Computed values

tetragonal SrTiO3 [I4/mcm], Hg on Ti's site, charge -2, atom: Ti with 6 O at 1.80 to 2.03 Å, 3.9 Å from the defect by PBEsol ΔSCF on r²SCAN geometries (remark: such values missed their lab check, which had only other elements) -> core-level Ti 2p binding-energy shift (relative to the perfect crystal) -0.30 eV